DFT results

With PBE0-D3(BJ)//ωB97X-D3(BJ), we obtain for dissociative electron attachment to gas-phase CuCl(CO) yielding Cl⁻ and Cu(CO) (remark: not checked against measurements) a thermochemical threshold at 0 K of 1.38 eV.